Simulation summary

At the PET-OMat-S (machine-learned potential) level, TiCa₆S₈ [Fm-3m, cubic] shows a formation energy per atom of -1.96 eV atom⁻¹.
According to DFT-HSE06, PdKCsBr₄ [I-4m2, tetragonal] has a formation energy per atom of -1.41 eV atom⁻¹.
At the DFT-HSE06 level, MgHfRuRh [F-43m] shows a formation energy per atom of -0.79 eV atom⁻¹.
At the DFT-HSE06 level, Ag₂ZnLu₃Li₃ [P-6, hexagonal] shows a formation energy per atom of -0.17 eV atom⁻¹.
According to r²SCAN+D3(BJ), Cd₄STe₃ [P3m1, trigonal] has a formation energy per atom of -0.57 eV atom⁻¹.
At the DFT-HSE06 level, LaSe₂ [C2/m, monoclinic] (remark: doubtful: it includes the strain energy of another functional's geometry) shows a formation energy per atom of -1.90 eV atom⁻¹.
According to r²SCAN+rVV10, SnGeSi [C2/m, monoclinic] has a formation energy per atom of 0.07 eV atom⁻¹.
According to DFT-r2SCAN, AlAgC₄N₄ [P-43m, cubic] has a formation energy per atom of 0.24 eV atom⁻¹.
According to mBEEF, BiRh₄Mn₄Sb₃ [P-43m, cubic] (remark: doubtful: it includes the strain energy of another functional's geometry) has a formation energy per atom of -0.45 eV atom⁻¹.
At the PET-OMAD-S (machine-learned potential) level, CdZnBeS₂Se [P2₁, monoclinic] shows a formation energy per atom of -0.79 eV atom⁻¹.
At the DFT-PBEsol level, Sc3Zn [I4/mmm] shows a formation energy per atom of -0.06 eV atom⁻¹.
According to AM05, MoTi₃Si₂ [Cmmm, orthorhombic] (remark: doubtful: it includes the strain energy of another functional's geometry) has a formation energy per atom of -0.63 eV atom⁻¹.
According to DFT-PBEsol, SnCaBa₂Se₂S₂ [P2/m, monoclinic] has a formation energy per atom of -1.65 eV atom⁻¹.
According to PET-OMat-S+D3(BJ) (machine-learned potential), CdCaSe₂ [R-3m, rhombohedral] has a formation energy per atom of -1.27 eV atom⁻¹.
According to DFT-PBEsol, AlNi₂Mo [P6₃/mmc, hexagonal] has a formation energy per atom of -0.21 eV atom⁻¹.
At the DFT (LDA) level, Ga₃InSbAs₃ [Pm, monoclinic] (remark: doubtful: it includes the strain energy of another functional's geometry) shows a formation energy per atom of -0.17 eV atom⁻¹.
At the MACE-MPA-0 (machine-learned potential) level, Mo₃FeLa₂C₄ [C222, orthorhombic] shows a formation energy per atom of 0.01 eV atom⁻¹.
At the DFT-r2SCAN level, ZnBeS₂ [P-4m2, tetragonal] shows a formation energy per atom of -1.07 eV atom⁻¹.
At the DFT-PBEsol level, Ca₃BaSbTe₂Cl [Immm, orthorhombic] shows a formation energy per atom of -1.60 eV atom⁻¹.
At the DFT-PBEsol level, NbAlO₄ [Cmmm, orthorhombic] shows a formation energy per atom of -2.83 eV atom⁻¹.
At the DFT-HSE06 level, MoW₃C₂Si₂ [P3m1, trigonal] (remark: doubtful: it includes the strain energy of another functional's geometry) shows a formation energy per atom of 0.06 eV atom⁻¹.
At the DFT-HSE06 level, MoCu₂Br₆ [R-3, rhombohedral] (remark: doubtful: it includes the strain energy of another functional's geometry) shows a formation energy per atom of -0.60 eV atom⁻¹.
At the RPA@r²SCAN level, NiMoNbTa [F-43m, cubic] shows a formation energy per atom of -0.05 eV atom⁻¹.
At the DFT-PBEsol level, AgAuSc [I4mm, tetragonal] shows a formation energy per atom of -0.63 eV atom⁻¹.
According to SevenNet-0 (machine-learned potential), Zn5SeTe4 [R-3m] has a formation energy per atom of -0.25 eV atom⁻¹.
According to DFT-HSE06, InAl6P6As [R3m] has a formation energy per atom of -0.65 eV atom⁻¹.
According to rev-vdW-DF2, GaAg₂Y₃ [P4/mmm, tetragonal] has a formation energy per atom of -0.45 eV atom⁻¹.
According to DFT-HSE06, Al₆Si₅ [R-3c, rhombohedral] has a formation energy per atom of 0.11 eV atom⁻¹.
At the DFT-r2SCAN level, Al2Si [P4/nmm] shows a formation energy per atom of 0.19 eV atom⁻¹.
At the revTPSS level, Ga₄InN₂As₃ [R3m, rhombohedral] (remark: doubtful: it includes the strain energy of another functional's geometry) shows a formation energy per atom of 0.03 eV atom⁻¹.
According to vdW-DF-cx, Pd₂LaMgGe₂ [P-3m1, trigonal] (remark: doubtful: it includes the strain energy of another functional's geometry) has a formation energy per atom of -0.78 eV atom⁻¹.
According to DFT (LDA), Y6CrIn2N3 [C2/m] (remark: doubtful: it includes the strain energy of another functional's geometry) has a formation energy per atom of -1.14 eV atom⁻¹.